{"compound": "3C-carborundum", "system": "vacancy-B pair (V_Si–B_Si), 3C polytype, charge -1, spin 1, about Cs symmetry, nucleus: C with 3 Si at 1.84 to 1.85 Å, 3.4 Å from the atom with the most spin, mean of 2 alike", "method": "r2SCAN on HSE06 geometries", "remark": "the ground state is unsure; may be spin-contaminated; in a test radical the isotropic part was over 25% off the all-electron value", "isotropic ¹³C hyperfine coupling a [MHz]": 79.4, "axial ¹³C hyperfine coupling b (A∥ = a + 2b) [MHz]": 29.9}
{"compound": "C", "space_group": "Fd-3m", "system": "B on C's site next to Si on C's site, charge 0, spin 1/2, about C3v symmetry, nucleus: C with 4 C at 1.53 to 1.54 Å, 3.71 Å from the atom with the most spin, mean of 3 alike", "method": "PBEsol on HSE06 geometries", "isotropic ¹³C hyperfine coupling a [MHz]": 6.93, "axial ¹³C hyperfine coupling b (A∥ = a + 2b) [MHz]": 1.84, "net spin on the atom (in its Voronoi cell) [electrons]": 0.013}